Calculated properties

Task: estimate the optB86b-vdW on r2SCAN geometries result for Ta impurity in HfB2 (hafnium diboride) (space group #191) (rich limits from the elemental reference phases or the onset of spontaneous vacancy formation, neglecting secondary compound phases) (remark: the same calculation in r2SCAN missed its lab check; may not be converged with the cell's size; this route is in doubt).
Answer: equilibrium activation energy of diffusion by Hf vacancies, from its most stable site (Hf-rich) 11.61 eV and equilibrium activation energy of diffusion by Hf vacancies, from its most stable site (B-rich) 8.48 eV